Calculated properties

According to r²SCAN, FeNbNiRu (space group Pmmm, no. 47) has a real permittivity ε′ at 633 nm of 5.9 and an ε2 at 633 nm of 45. According to r²SCAN, La4Pt3Si (space group Pmm2, no. 25) has a real permittivity ε′ at 633 nm of -0.64 and an ε2 at 633 nm of 15. According to r²SCAN, Sr2Pt3AgSi4 (space group P-4m2) has a real permittivity ε′ at 633 nm of -9.3 and an ε2 at 633 nm of 12. At the r²SCAN level, Y12Pd6In (space group Im-3) shows a real permittivity ε′ at 633 nm of -3.3 and an ε2 at 633 nm of 19. At the r²SCAN level, Nb2NiP (space group P21/m) shows a real permittivity ε′ at 633 nm of 5.4 and an ε2 at 633 nm of 23. According to r²SCAN, BiInO2 (space group P63/mmc) has a real permittivity ε′ at 633 nm of -1.8 and an ε2 at 633 nm of 1.9. According to r²SCAN+rVV10, I2OsTh2 (space group R-3m, no. 166) has a real permittivity ε′ at 633 nm of 12 and an ε2 at 633 nm of 4.1. According to r²SCAN, Fe4TaTi (space group F-43m, no. 216) has a real permittivity ε′ at 633 nm of -0.78 and an ε2 at 633 nm of 34.